Computed values

- tetragonal V7Ir in I4/mmm: r2SCAN nearest-neighbour V–V distance 2.54 angstrom, V–Ir nearest-neighbor distance 2.59 angstrom
- cubic ScCuAuGa in F-43m: r2SCAN Au–Ga nearest-neighbor distance 2.76 angstrom, Sc–Cu nearest-neighbor distance 2.76 angstrom
- trigonal Cs3Ag2BaBr9 in P-3m1: r²SCAN+rVV10 Ag–Br nearest-neighbor distance 2.69 angstrom, Ba–Br nearest-neighbor distance 3.08 angstrom, Cs–Br nearest-neighbor distance 3.83 angstrom
- tetragonal SrSnF4 in P4/mmm: r2SCAN Sr–F nearest-neighbor distance 2.51 angstrom, Sn–F nearest-neighbor distance 2.52 angstrom
- triclinic MnGe3Cl8 in P1: r²SCAN+U+rVV10 Ge–Cl nearest-neighbor distance 2.32 angstrom, Mn–Cl nearest-neighbor distance 2.48 angstrom
- rhombohedral PaTaMn2H6 in R-3m: r2SCAN Mn–H nearest-neighbor distance 1.62 angstrom, Ta–H nearest-neighbor distance 2.01 angstrom, Pa–H nearest-neighbor distance 2.37 angstrom
- tetragonal K2GeTe5 in I4/mcm: r²SCAN+rVV10 Ge–Te nearest-neighbor distance 2.63 angstrom, nearest-neighbour Te–Te distance 3.02 angstrom, K–Te nearest-neighbor distance 3.49 angstrom
- orthorhombic AgCrZrS4 in Imma: r2SCAN Cr–S nearest-neighbor distance 2.44 angstrom, Ag–S nearest-neighbor distance 2.47 angstrom, Zr–S nearest-neighbor distance 2.57 angstrom
- orthorhombic Sc5Sn2Si2 in Cmce: r2SCAN nearest-neighbour Si–Si distance 2.63 angstrom, Sc–Si nearest-neighbor distance 2.75 angstrom, Sc–Sn nearest-neighbor distance 2.93 angstrom
- tetragonal Cr3FeRh4 in I4/mmm: r2SCAN Cr–Rh nearest-neighbor distance 2.63 angstrom, Fe–Rh nearest-neighbor distance 2.63 angstrom
- tetragonal TaNb6 in I4/mmm: r2SCAN nearest-neighbour Nb–Nb distance 2.85 angstrom, Ta–Nb nearest-neighbor distance 2.87 angstrom
- orthorhombic La4Rh3Si in Pmm2: r2SCAN Rh–Si nearest-neighbor distance 2.52 angstrom, La–Rh nearest-neighbor distance 2.81 angstrom
- orthorhombic silica in Imma: r2SCAN Si–O nearest-neighbor distance 1.60 angstrom
- orthorhombic CaPtGe2 in Cmcm: r2SCAN nearest-neighbour Ge–Ge distance 2.44 angstrom, Pt–Ge nearest-neighbor distance 2.48 angstrom, Ca–Ge nearest-neighbor distance 3.01 angstrom, Ca–Pt nearest-neighbor distance 3.25 angstrom
- monoclinic La2GaSi2 in C2/m: r2SCAN nearest-neighbour Si–Si distance 2.34 angstrom, Ga–Si nearest-neighbor distance 2.41 angstrom, La–Si nearest-neighbor distance 3.13 angstrom
- triclinic Ba3Bi2F12 in P1: r2SCAN Bi–F nearest-neighbor distance 2.10 angstrom, Ba–F nearest-neighbor distance 2.59 angstrom